Q: What does PBEsol give for a neutral missing Ga atom in AlInGaPSb2 in P21, No. 4 (24-atom cell, from the pure elements) (remark: doubtful)?
A: The defect formation enthalpy ΔHf is 2.0 eV.

Task: estimate the SevenNet-0 (machine-learned potential) result for a (001)-oriented surface of Fe2GeSi in P21, No. 4 (13.8 Å film).
Answer: surface formation energy 1.6 J/m²

Task: estimate the PET-OMat-S+D3(BJ) (machine-learned potential) result for a neutral Al vacancy in Al2PAs in P-4m2 (32-atom cell, from the pure elements).
Answer: defect formation enthalpy ΔHf 4.6 eV

Task: estimate the PBE+D3(BJ) result for a neutral missing W atom (site 1 of 4) in WSSe in P3m1, No. 156 (36-atom cell).
Answer: avg. 1NN radial relaxation around the defect (+ outward, − inward) -0.013 Å and displacement d_max of the most displaced host atom 0.162 Å

Task: estimate the HSE06@PBE result for a (11-20)-oriented surface of MgZnO2 in P-6m2, No. 187 (3.5 Å film).
Answer: CBM depth below vacuum 3.0 eV

Q: What does r2SCAN give for a (10-10)-oriented surface of HfRe2 in P63/mmc, No. 194 (9.0 Å film)?
A: The E_vac − EF is 4.0 eV.

Task: estimate the PBE+D3(BJ) result for Sb4Se5S in Pmn21.
Answer: effective mass of electrons 0.37 m₀

Q: What does PBE+D3 give for In8Al4P10SbAs in Cm, No. 8?
A: The enthalpy of formation is -0.3 eV/atom.

Q: What does PET-OMAD-S (machine-learned potential) give for In4PNAs2 in Pm, No. 6?
A: The cell volume per atom is 24 Å3/atom.

Q: What does SevenNet-0 (machine-learned potential) give for ScIn3O6 in R3, No. 146?
A: The elastic stiffness c44 is 56.32 GPa, the νH is 0.338, the polycrystalline longitudinal sound velocity is 6.096 km s⁻¹, the shear sound speed (polycrystalline) is 3.015 km s⁻¹ and the Debye temperature derived from elastic moduli is 428.8 K.

Q: What does PBE give for LiSc2Ga2 in P4/mbm, No. 127?
A: The lowest optical phonon frequency at Γ (imaginary shown as negative) is 80.15 1/cm.

Q: What does r2SCAN+rVV10 give for 2H-MoTe2?
A: The mh* (harmonic average over directions) is 1.350 m₀.

Q: What does LDA give for Fe substituting for Ni in PtNiSi2 in Pmn21 (1 in 8)?
A: The energy of substitution is -0.3 eV.

Q: What does PBE give for ZnCdSn2O6 in R3, No. 146?
A: The effective mass of electrons is 0.17 m₀.

Q: What does PBEsol give for a (11-20)-oriented surface of Si2CGe in P3m1, No. 156 (3.4 Å film)?
A: The ionization potential is 4.9 eV.

Task: estimate the PBE result for a neutral S interstitial in MnS in I-4m2, No. 119 (32-atom cell).
Answer: displacement d_max of the most displaced host atom 0.457 Å

Task: estimate the PBEsol result for a (100)-oriented surface of TiNbGe2Si2 in C2, No. 5 (4.3 Å film).
Answer: mean NN distance 2.538 Å, height difference between the highest and lowest nuclei in the film 2.546 Å and shortest interatomic distance d_min 2.454 Å

Task: estimate the PBEsol result for a (110)-oriented surface of rocksalt ZrN (8.1 Å film).
Answer: N(E) within ~0.2 eV of EF 0.534 states/eV per atom

Task: estimate the PBE result for Mg2Zn2HF7 in Cm, No. 8.
Answer: mean bond length at the F site for 3-fold coordination 2.051 Å and mean bond length at the H site for 3-fold coordination 1.955 Å

Q: What does PBEsol+D3(BJ)-ATM+SOC give for a sheet of 3R-WS2 in R3m (4 layers)?
A: The computed minimum direct band gap is 1.433 eV.
As measured, bulk WS2 (3R, R3m) has a smallest direct gap of 2.06 eV (77 K, A exciton transition energy, exciton binding not added).

Task: estimate the PET-OMAD-S (machine-learned potential) result for a (110)-oriented surface of YInN2 in P4/mmm, No. 123 (4.8 Å film).
Answer: surface formation energy 0.9 J/m²

Q: What does LDA give for a neutral missing Ti atom in 1T-TiSe2 (27-atom cell)?
A: The N(E) within ~0.4 eV of EF is 0.395 states/eV per atom.

Q: What does PET-OMAD-S (machine-learned potential) give for V6HgGe in Pm-3, No. 200?
A: The cell volume per atom is 14 Å3/atom.

Q: What does PBE+D3(BJ) give for neutral interstitial H in CdHgI4 in P-4m2, No. 115 (24-atom cell)?
A: The displacement d_max of the most displaced host atom is 0.283 Å.